DFT results

PBEsol predicts that a ReAl12(001) slab in Im-3 (t_film = 7.5 Å) has a surface energy of 1.31 J/m². PBEsol predicts that a neutral Sc-site vacancy (next to 5 Al, 7 Fe and 4 Sc) in ScFeAl in Amm2 (36-atom supercell, referenced to the pure elements) has a defect formation energy of 2.72 eV.